First-principles data

A full inhibitor layer of benzenethiol (bound by PhSH → C6H5* + S* + ½ H2) on bare Mo(110) (1.54 nm² cell, 2.0 molecules per nm²) was studied in r²SCAN+rVV10 (remark: the first product reacted further; this form may be reached only by further steps), where its work function equals 3.95 eV.
Within rev-vdW-DF2, an adlayer of Me-amd on Co/Si-terminated CoSi(100) (1.17 nm² cell, Me-amd: N,N'-dimethylacetamidinate) (remark: at best metastable in rev-vdW-DF2; a forced packing, past saturation) is found to have a work function (5.1 per nm²) of 3.03 eV and a mean Bader charge per adsorbate (5.1 per nm²) of -0.63 e.